Computed values

Compound  Symmetry  System  Method  Result
monoclinic ordered La3GeSe1.5S0.5  C2, no. 5  -  r2SCAN meta-GGA  density 5.955 g cm⁻³; nearest-neighbor distance averaged over all atoms 3.038 Å; cell length a 7.519 Å; unit-cell parameter b 13.03 Å; c 7.517 Å; ∠(a, c) of the conventional cell 109.1 deg
orthorhombic F6NO2Pd  Cmmm, no. 65  at p = 1.5 GPa  AM05  DOS within ~0.2 eV of E_F 0.628 states/eV per atom; spin polarisation near the Fermi level -61.06 %; largest local spin magnetic moment μ_spin 0.386 μB
tetragonal BaCdGaGe2  I-4m2, no. 119  -  optPBE-vdW  formation energy from the elements -0.36 eV per atom
hexagonal GaPt2Sc  P63/mmc, no. 194  -  DFT (PBEsol)  lowest optical phonon frequency at Γ (imaginary shown as negative) 58.82 cm^-1; basal-plane ρ_e-ph at 300 K 22.05 μΩ·cm; phonon-limited electrical resistivity ρ_c at 300 K 40.59 μΩ·cm; dimensionless electron–phonon coupling λ_el-ph 0.476; electron mean free path at 300 K 5.490 nm